Calculated properties

Crystal, Space group, System, Functional, Result
Pd2Pt3Fe2, C2/m, moments aligned ↑↑↓, HSE06, magnetic moment 0.41 μ_B/atom
SnPd2Zr2, P4/mbm, -, BLYP, electronic DOS in a window of about ±0.2 eV centered on the Fermi energy 0.506 states/eV per atom